DFT results

We ran DFT (r2SCAN) on Zr2Si2TeSe (P4mm, tetragonal) (+2% biaxial strain parallel to (110)) and found that its density of states within about 0.2 eV of the Fermi energy is 0.161 states/eV per atom, its E_strained − E_unstrained is 6.996 meV per atom and its mean in-plane stress (negative in compression) is 2.483 GPa. When V3WSi2C2 (P3m1) is calculated with DFT-PBEsol, the density of states within about 0.2 eV of the Fermi energy is 0.613 states/eV per atom, the Voigt–Reuss–Hill shear modulus is 122.0 GPa, the VRH Young's modulus is 310.6 GPa, the elastic constant C11 is 338.6 GPa, the elastic constant C12 is 140.4 GPa and the elastic constant C13 is 190.1 GPa.